Simulation summary

PBEsol run on InScN2 (R-3m, rhombohedral) finished: bulk modulus = 201 GPa
MACE-MPA-0 (machine-learned potential) run on AlCo8NbTa2 (C2/m, monoclinic) finished: bulk modulus = 231 GPa
PET-OMat-S+D3(BJ) (machine-learned potential) run on In3Se2S (Cm, monoclinic) finished: bulk modulus = 28 GPa
MACE-MPA-0+D3(BJ) (machine-learned potential) run on SnGe2SiO8 (P-1, triclinic) finished: bulk modulus = 226 GPa
Stillinger-Weber (force field) run on Cd4TeSe3 (P-43m) finished: bulk modulus = 51 GPa
PBE run on K2Li2HfTiN4 (I-42m) finished: bulk modulus = 62 GPa
PBEsol run on CoIn2Na3O6 (C2/m, monoclinic) finished: bulk modulus = 110 GPa
PET-OMat-S (machine-learned potential) run on VTaN (P4/nmm, tetragonal) finished: bulk modulus = 269 GPa
PET-OMat-S (machine-learned potential) run on Ni6IrCoGe4Si4 (Pm, monoclinic) finished: bulk modulus = 157 GPa
r2SCAN run on Ag3Pt (Pm-3m) finished: bulk modulus = 137 GPa
PET-OMAD-S+D3(BJ) (machine-learned potential) run on Mo2W2TeS3Se4 (Pm, monoclinic) finished: bulk modulus = 69 GPa
rigid-ion Morse (force field) run on alpha-Al2O3 finished: bulk modulus = 275 GPa [measured: bulk modulus = 250 GPa (ceramic, 293 K, 99.8% Al2O3, 0.2% MgO, 96% dense)]
GFN1-xTB (tight binding) run on SnSiGe2 (Cm, monoclinic) finished: bulk modulus = 71 GPa
SevenNet-l3i5 (machine-learned potential) run on GaFe2PrSb (I4mm, tetragonal) (remark: doubtful: it relaxed to a cell whose proportions differ from the given one's by over 8%) finished: bulk modulus = 68 GPa
r2SCAN run on HgCd3Te4 (P-43m, cubic) finished: bulk modulus = 40 GPa
PBE run on HfTiSiGeO8 (I-4m2) finished: bulk modulus = 209 GPa
PBE run on LiAgS (F-43m, cubic) finished: bulk modulus = 53 GPa
r2SCAN run on NbTaP2 (Imm2, orthorhombic) finished: bulk modulus = 204 GPa
PET-OMat-S (machine-learned potential) run on MnNbB2 (Amm2, orthorhombic) finished: bulk modulus = 237 GPa
GFN1-xTB (tight binding) run on Ge5Si7 (P3m1, trigonal) finished: bulk modulus = 78 GPa
LDA run on Zn2Mg3CdSe6 (P3m1, trigonal) finished: bulk modulus = 57 GPa
PET-OMat-S+D3(BJ) (machine-learned potential) run on Cd4STeSe2 (Pm, monoclinic) finished: bulk modulus = 49 GPa
PBE+D3(BJ) run on Bi4O4Br3Cl (I4mm, tetragonal) finished: bulk modulus = 42 GPa